Simulation summary

- HfMoN2 (No. 187): PET-MAD-S 1.6 (machine-learned potential) heat of formation -1.07 eV atom⁻¹
- CrFeC2 (No. 187): DFT (PBE) (remark: doubtful) largest atomic spin magnetic moment 1.300 Bohr magnetons
- InGaPAs (No. 25), 1 + 1 superlattice: DFT (r2SCAN) harmonic mean of the directional hole effective masses 0.131 mₑ, Hill-averaged shear modulus GH 39.64 GPa, aggregate Young's modulus Y (VRH) 100.1 GPa, polycrystalline Poisson's ratio ν (Hill average) 0.262, Vickers hardness (empirical model) 5.986 GPa, polycrystalline longitudinal elastic wave velocity vl 4.965 km/s
- titanium diselenide, nanosheet, two layers, turned 180°, Se over a deeper Se: DFT (LDA) DOS near EF (about ±0.2 eV) 0.314 states/eV per atom, bilayer binding energy 0.235 J/m²
- PtAu (No. 123), 1 + 1 superlattice: EAM (force field) (remark: doubtful: it relaxed to a cell whose proportions differ from the given one's by over 8%) average volume per atom 16.0 Å3/atom
- indium monotelluride, nanosheet, two layers, parallel, Te over In: PBE+D3(BJ) CBM depth below vacuum 4.02 eV
- KNaTaNbO6 (R3), 1 + 1 superlattice: RPBE electron effective mass m* 0.61 mₑ
- CoPtNi (No. 44): DFT (PBEsol) average volume per atom 12.1 Å3/atom
- IrPt (R-3m), 1 + 1 superlattice: DFT (PBEsol) ρ_calc 22.12 g cm⁻³, average nearest-neighbor distance ⟨dNN⟩ 2.732 angstrom, a 2.747 angstrom, cell parameter along the c axis 13.35 angstrom, average distance between Pt and its 12 nearest neighbours 2.740 angstrom, average distance between Ir and its 12 nearest neighbours 2.740 angstrom
- CoPdNi2 (No. 10): DFT (PBEsol) ρ_calc 10.13 g cm⁻³, average nearest-neighbor distance ⟨dNN⟩ 2.531 angstrom, a 4.375 angstrom, cell parameter along the b axis 2.559 angstrom, cell parameter along the c axis 4.391 angstrom, conventional unit cell angle β 109.4 degrees
- BaAgBi (No. 194): PET-MAD-S 1.6 (machine-learned potential) Hill-averaged shear modulus GH 24.61 GPa, aggregate Young's modulus Y (VRH) 60.51 GPa, C11 83.59 GPa, C12 27.59 GPa, C13 18.05 GPa, C33 52.28 GPa
- Zr2Ta2C2PN (No. 123), 1 + 1 superlattice: DFT (PBEsol) DOS near EF (about ±0.4 eV) 0.351 states/eV per atom
- AlAg (No. 57), 2 + 2 superlattice: DFT (PBEsol) DOS near EF (about ±0.4 eV) 0.249 states/eV per atom
- MnBi2Te4, sheet, two layers, parallel, Te over a deeper Te: DFT (LDA) VBM depth below vacuum 4.79 eV
- Al2TeSe, sheet, two layers, parallel, Se over Al: HSE06@PBE computed VBM–CBM gap 1.97 eV
- bismuth sulfide, nanosheet, two layers, turned 180°, S over S: r2SCAN+D3(BJ) CBM depth below vacuum 5.21 eV
- ScVSiGe (No. 4), 2 + 2 superlattice: DFT (LDA) (remark: doubtful: it includes the strain energy of another functional's geometry) heat of formation -0.58 eV atom⁻¹
- Ir2Cu3Ni3 (No. 10), 1 + 1 superlattice: PET-OMat-S (machine-learned potential) heat of formation 0.08 eV atom⁻¹
- Pt2NiPdSi2 (No. 115), 2 + 2 superlattice: DFT (PBEsol) average volume per atom 14.5 Å3/atom
- BiSbSe3, nanosheet: rev-vdW-DF2 heat of formation -0.27 eV atom⁻¹
- HfTiSi2C4 (No. 156), 1 + 1 superlattice: MS2 electron effective mass m* 0.59 mₑ
- Mo2W2S4Se3Te (Pm), 2 + 2 superlattice: DFT (LDA) electron effective mass m* 0.65 mₑ
- TaNbVC2 (R3m): DFT (r2SCAN) heat of formation -0.64 eV atom⁻¹
- MnCuCdIn (No. 99): DFT (LDA) magnetic moment 0.79 Bohr magnetons per atom